First-principles data

| crystal | method | remark | downhill hop rate across the step edge, per path, 25 °C [s⁻¹] | downhill hop rate across the step edge, per path, 100 °C [s⁻¹] | downhill hop rate across the step edge, per path, 250 °C [s⁻¹] | downhill hop rate across the step edge, per path, 400 °C [s⁻¹] |
|---|---|---|---|---|---|---|
| single Sb adatom at a square-microfacet (A-type) step on the Ag(111) surface | transition-state theory on PBEsol with r2SCAN+rVV10's prefactor | the same calculation in r2SCAN+rVV10 missed its lab check on barriers | 6.1 | 1200 | 480000 | 1.3e+07 |
| single Bi adatom at a close-packed step on vicinal V(110) | transition-state theory on r2SCAN+rVV10 with PBEsol's prefactor | this method missed its lab check on barriers; the search for paths was incomplete; the adatom is metastable, as it's lower once it enters or rearranges the surface | 1.2e-06 | 0.0051 | 72 | 14000 |